Calculated properties

AgTlRhF6 (space group No. 149) / DFT-PBEsol / D(E) averaged from about 0.4 eV below to about 0.4 eV above EF 0.673 states/eV per atom / near-EF spin polarization -34.77 % / largest local spin magnetic moment μ_spin 0.452 μ_B
La6In2CO (space group No. 225), scandium replacing indium, 1 in 8 / SCAN+rVV10 / D(E) averaged from about 0.4 eV below to about 0.4 eV above EF 0.659 states/eV per atom